{"formula": "zincblende AlP", "case": "Na incorporated on the Al sublattice", "xc": "DD-RSH-CAM", "remark": "a further charge may be stable", "q_min (lowest stable charge state) [e]": -2}
{"formula": "In-Ga-Zn oxide (amorphous, 4:1:1 metal atomic ratio)", "case": "O atom (bonded to 3 In; 3.81 Å from the defect) at interstitial H (charge -1; as a hydroxyl; nearest metals Zn at 2.5 Å, In at 2.8 Å, In at 2.8 Å, Ga at 3.0 Å and Ga at 3.1 Å)", "xc": "HSE06 on r2SCAN geometries", "remark": "such values missed their lab check; a learned potential made the glass; it may ionize in a larger cell; metals trap two of the electrons, and in HSE06 such forms are almost never as stable as charge +1", "¹⁷O C_Q [MHz]": 5.42}
{"formula": "gaseous Mn(OH)2", "case": "name: dihydroxomanganese", "xc": "B2GP-PLYP-D3(BJ)//ωB97X-D3(BJ)", "remark": "not checked against measurements; spin-contaminated", "vertical IP [eV]": 10.08, "VEA [eV]": 0.45, "adiabatic electron affinity Eea [eV]": 0.60, "vertical detachment energy of the anion [eV]": 0.71}
{"formula": "(111)-oriented polar orthorhombic Hf0.5Zr0.5O2 (space group Pca2_1) between short-circuited (0001)-oriented ruthenium electrodes", "case": "tFE = 6 cation layers, ordered cations, hcp-Ru strained to the FE lattice, abrupt monodomain model, P vs. cubic fluorite, 1/4 extra O per outermost cation at the FE/top electrode interface, P_down state", "xc": "PBEsol on r2SCAN+rVV10 geometries", "remark": "not checked against measurements; includes any change in the interface's reconstruction", "ΔE vs. stoichiometric interface (ref. O2, 0 K, no correction) [eV per O added]": -2.21}
{"formula": "gas-phase dissociative electron attachment e⁻ + AlF3(OMe2) → AlF3⁻ + Me2O", "xc": "CCSD(T)//ωB97X-D3(BJ)", "remark": "not checked against measurements", "thermochemical onset at 0 K [eV]": 0.62}
{"formula": "one F atom on free-standing graphene with a six-atom hole (one ring) whose 6 rim atoms each carry one H", "xc": "rev-vdW-DF2 on r2SCAN+rVV10 geometries", "remark": "r2SCAN+rVV10 missed the one such barrier measured; the top is no saddle, but the path's highest minimum; only between two bound sites, not for getting free; partly strain, at r2SCAN+rVV10's lattice constant", "energy barrier for passing through the sheet from the landing site [eV]": 0.00}
{"formula": "reaction of the F⁻ anion with Si(OSiH3)3–OH (model compound for SiO2) that cleaves the Si–O linkage in water", "case": "plus 3 explicit H2O, etchant conc. 1 M, proceeding associatively", "xc": "ωB97M-V/SMD//B3LYP-D4", "remark": "this method missed its lab check", "Gibbs energy of activation at 25 °C taken as the largest increase from the reactants or any preceding minimum [kJ mol⁻¹]": 90.3, "log10(k_Eyring/s⁻¹) per bond at 25 °C with 1 mol/L etchant": -3.0, "per-bond log_10(k_TST/L mol⁻¹ s⁻¹) at 25 °C in the dilute limit": -3.0}
{"formula": "Si", "case": "Be in an interstitial position, total spin moment of 1 μB in the +1 charge state and 0 μB in the 0 charge state, with a metastable structure in the 0 charge state", "xc": "HISS", "remark": "such values missed their lab check", "Franck–Condon relaxation energy in charge state +1 after a vertical transition from charge state 0 [eV]": 0.05, "Huang–Rhys factor for lattice relaxation after the charge-state change 0 → +1, evaluated in charge state +1": 2.0, "effective mode energy in charge state +1, one-dimensional +1/0 configuration coordinate [meV]": 27, "Franck–Condon relaxation energy in charge state 0 after a vertical transition from charge state +1 [eV]": 0.05, "Huang–Rhys factor for lattice relaxation after the charge-state change +1 → 0, evaluated in charge state 0": 1.8, "effective mode energy in charge state 0, one-dimensional +1/0 configuration coordinate [meV]": 25}
{"formula": "dissociation of adsorbed SiH3I into adsorbed SiH3 and an adsorbed I atom on Si-terminated MnP-type RhSi(011) (axes b < a < c)", "xc": "rev-vdW-DF2", "remark": "this method missed its lab check; no saddle was found on the path", "Ea,app along the proposed path (gas-phase reactant as reference) [eV]": -0.53}
{"formula": "amorphous SiO2 with 4.1 OH per nm²", "case": "reaction O-H* + MoO2Cl2 → O-MoO2Cl* + HCl at a full inhibitor layer of pivalic acid (bound by tBuCOOH + OH* → C5H9O2* + H2O; 2.8 per nm²), less one molecule per cell,, 1.45 nm² cell", "xc": "optB88-vdW//r2SCAN+rVV10", "remark": "not checked against measurements; one patch of a glass that a learned potential made; the slab has a lower form", "apparent barrier (transition state vs. separated reactants) [eV]": -0.01, "energy barrier with respect to the adsorbed state [eV]": 0.73, "reaction energy from the separated reactants to the adsorbed products [eV]": -0.30, "ΔE, separated reactants → separated products [eV]": -0.19}
{"formula": "Si-terminated fluorite CoSi2(111) / C11b WSi2(110) junction", "case": "bottom-up layer order, 4:3 surface-cell ratio, up to 2.3% applied strain, close-packed rows parallel", "xc": "r2SCAN", "remark": "an idealized interface", "interlayer spacing (between the lower CoSi2 and the upper WSi2) [Å]": 2.13, "shortest Si-Si distance (between the lower CoSi2 and the upper WSi2) [Å]": 2.34, "smallest nearest-neighbour Si–W separation between the lower CoSi2 and upper WSi2 crystals [Å]": 2.49, "smallest nearest-neighbour Co–Si separation between the lower CoSi2 and upper WSi2 crystals [Å]": 2.46, "smallest nearest-neighbour Co–W separation between the lower CoSi2 and upper WSi2 crystals [Å]": 2.92}
{"formula": "Cu", "sg": "Fm-3m, #225", "case": "pair of substitutional chlorine (replacing copper) and interstitial oxygen atoms, 108-atom host supercell, defects separated by 2.57 Å, no host atom adjacent to both, 5 copper atoms next to the oxygen", "xc": "RPBE on rescaled r2SCAN geometries", "remark": "not checked against measurements", "binding energy (positive for attraction) [eV]": 0.444}
{"formula": "gas-phase dissociation AlMe2(OEt)⁺ → AlMe2⁺ + OEt", "xc": "ωB97M-V//ωB97X-D3(BJ)", "remark": "not checked against measurements; a structure keeps a stray imaginary mode", "0 K dissociation energy [eV]": 2.02}
{"formula": "the gas-phase dissociation MoEtCl3⁺ (rearranged) → MoEtCl2 + Cl⁺", "xc": "ωB97M-V//ωB97X-D3(BJ)", "remark": "not checked against measurements", "0 K dissociation energy [eV]": 8.46}
{"formula": "Al(100) substrate with a pseudomorphic Rh coating", "xc": "PBEsol", "remark": "the same calculation in r2SCAN+rVV10 missed its lab check on wetting", "energy change per atom on transferring metal from its unstrained bulk to monolayer 1 (negative when it wets) [eV]": -0.50, "film growth energy per atom for monolayer 2, referenced to the relaxed bulk metal [eV]": 0.61, "film growth energy per atom for monolayer 3, referenced to the relaxed bulk metal [eV]": -0.03, "surface energy change Δγ at 1 ML, with the film metal referenced to its bulk [J/m^2]": -0.99, "per-atom atomization energy of the first adsorbed monolayer, to free atoms and the bare substrate [eV]": 7.18, "burial energy per atom of the first monolayer, below the substrate's top layer [eV]": -1.34}
{"formula": "CF2O adsorbed on the Ir (111) facet", "xc": "RPBE//rev-vdW-DF2", "remark": "the same calculation in rev-vdW-DF2 missed its lab check", "adsorption energy (negative values indicate binding) [eV]": 0.44, "formation energy referenced to gas-phase H2O, CH4, HF and H2 [eV]": 3.43}
{"formula": "ionizing electron–ZrCl2(NH2)2 collision producing ZrCl2(NH2) + NH2⁺ + 2e in the gas phase", "xc": "PBE0-D3(BJ)//ωB97X-D3(BJ)", "remark": "not checked against measurements", "thermochemical onset at 0 K [eV]": 15.22}
{"formula": "4H-SiC", "case": "Sn_i migration, path: the lowest for long-range travel within one plane, charge +2", "xc": "HSE06", "remark": "a rival form or path lies close; not checked against measurements", "ΔVm (> 0 if the migration barrier rises under compression) [Å^3]": 2.1, "∂Em/∂ε_biax in the (001) plane, tensile strain positive [meV/%]": -213, "min. dE_m/dε over orientations (uniaxial stress ∥ [100], tensile ε > 0) [meV/%]": -158, "max. dE_m/dε over orientations (uniaxial stress ∥ [100], tensile ε > 0) [meV/%]": 64}
{"formula": "product complex (PC) for the ligand exchange AlH(CH3)2(g) + Al(C2H5)3(g) → AlH(C2H5)(CH3)(g) + Al(C2H5)2(CH3)(g)", "case": "multiplicity = 1", "xc": "PW6B95-D3(BJ)//ωB97X-D3(BJ)", "remark": "not checked against measurements", "ΔH_298 with respect to the isolated reactants [kJ mol⁻¹]": -124.6}
{"formula": "product complex (PC) for the ligand exchange MoCl5(g) + AlH(CH3)2(g) → MoHCl4(g) + Al(CH3)2Cl(g)", "case": "spin-1/2 state", "xc": "PW6B95-D3(BJ)//ωB97X-D3(BJ)", "remark": "not checked against measurements", "ΔH_298 with respect to the isolated reactants [kJ mol⁻¹]": -196.1}
{"formula": "Si (Fd-3m) with Al on 3.12% of the Si sites (1.5×10²¹ cm⁻³)", "case": "periodic array of neutral dopants, at the undoped r2SCAN lattice", "xc": "r2SCAN", "average linear lattice strain if the cell were allowed to relax [%]": 0.274, "dopant lattice expansion coefficient β = (Δa/a)/N [Å^3]": 1.77}
{"formula": "reaction Ni(acac)2* → Ni(CH3C(O)CC(CH3)O)(acac)* + H* on Al/Ni-terminated NiAl(110) precovered with 1.8 acac per nm²", "case": "1.64 nm² cell, acac: acetylacetonate", "xc": "rev-vdW-DF2", "remark": "this method missed its lab check on clean surfaces' barriers; it binds differently on the clean surface", "transition-state destabilisation relative to the clean surface, both energies referenced to the gas (positive = less stable) [eV]": -0.67}
{"formula": "a-HfO2 with a surface OH coverage of 6.7 per nm²", "case": "reaction O-H* + Ru(tmm)(CO)3 → O-Ru(CO)3(tmm·H)* (Ru(tmm)(CO)3 = tricarbonyl(trimethylenemethane)ruthenium) at a full inhibitor layer of (dimethylamino)trimethylsilane (bound by SiMe3(NMe2) + H* → SiC3H9* + C2H7N; 2.5 per nm²), 10 Pa gas pressure, 1.19 nm² cell", "xc": "transition-state theory on HSE06-D3(BJ)//r2SCAN+rVV10", "remark": "not checked against measurements; from a constrained structure, not a true saddle; one patch of a glass that a learned potential made; the product can fall back, so it assumes a further step that takes 1 s; with estimated vibrations", "log10 of net reaction events per site per second at 150 °C, disregarding competing reactions": -22.0, "log10 of net reaction events per site per second at 250 °C, disregarding competing reactions": -20.5, "log10 of net reaction events per site per second at 350 °C, disregarding competing reactions": -19.6}
{"formula": "GaN:Zn (P6_3mc, N_Zn = 9.2×10²⁰ cm⁻³, substitutional on 2.08% of the Ga sublattice)", "case": "neutral dopants in a periodic supercell, undoped r2SCAN lattice parameters, without SOC", "xc": "HSE06 on r2SCAN geometries", "remark": "not checked against measurements", "shift of the lowest VBM sublevel (doped − undoped) [eV]": -0.379, "weight of the lowest split VBM level in the spectral function [%]": 8, "doping-induced shift of the second-lowest sublevel of the split valence band edge [eV]": 0.156, "spectral weight of the second-lowest sublevel of the split valence band edge [%]": 89}